Calculated properties

| crystal | symmetry | case | theory | remark | result |
|---|---|---|---|---|---|
| MgHg5S2Te4 | P3m1 | - | DFT-r2SCAN | - | length of lattice vector a 4.488 angstrom; cell length c 21.95 angstrom; theoretical density 6.949 g/cc; nearest-neighbor distance averaged over all atoms 2.709 angstrom |
| Sc2S2Se | Immm | - | DFT-PBEsol | - | static dielectric constant 20.8 |
| La2YO3 | P-3m1 | +2.4% biaxial strain in the (0001) plane | DFT-r2SCAN | without LO-TO splitting | ω_max(Γ) 366 cm⁻¹ |
| tetragonal Ge2HfO8Zr | #119 | -0.8% biaxial strain in the (100) plane | DFT-PBEsol | - | ΔE vs. the undeformed cell 2.289 meV/atom; average in-plane normal stress (+ tensile, − compressive) -3.988 GPa |
| trigonal BaF6NiZn | #149 | - | PBEsol+SOC | - | computed electronic band gap 1.60 eV |
| ZrSeTe | C2/m | +0.8% uniaxial strain along [100] | r2SCAN+rVV10 | - | lowest zone-centre optic mode frequency (negative when imaginary) 64.68 cm⁻¹ |
| cubic FNa3Te | #221 | - | SCAN0 | - | computed electronic band gap 4.30 eV |
| trigonal Al2Cu2Rh | #156 | - | AM05 | - | DOS near EF (about ±0.2 eV) 0.424 states/eV per atom |
| tetragonal Co2PdPt5 | #139 | +1.2% uniaxial strain along [001] | MACE-MPA-0 (machine-learned potential) | without LO-TO splitting | ω_max(Γ) 222 cm⁻¹ |
| tetragonal CsLiO | #129 | - | PET-OMat-S (machine-learned potential) | - | Voigt–Reuss–Hill shear modulus 8.65 GPa; modulus of elasticity (Hill average) 21.22 GPa; c11 70.58 GPa; c12 8.02 GPa; c13 1.05 GPa; c33 8.06 GPa |
| tetragonal AlW3 | #123 | - | DFT (LDA) | - | computed electronic band gap 0.00 eV |
| rhombohedral Mg3Se5Zn2 | #166 | - | GW (G0W0@r2SCAN) | - | computed direct gap Eg,dir 2.160 eV |
| cubic Hf3O8Si | #215 | - | r2SCAN+SOC | - | computed electronic band gap 4.80 eV |
| tetragonal GaInMgTe4 | #82 | - | DFT-r2SCAN | doubtful | me* 0.47 m_e |
| monoclinic BeCuInSe3 | #8 | - | DFT-PBEsol | - | formation energy per atom -0.50 eV atom⁻¹ |
| hexagonal AlB2N3 | #186 | -1% biaxial strain in the (0001) plane | PET-OMat-S (machine-learned potential) | - | volume per atom 7.4 Å3/atom |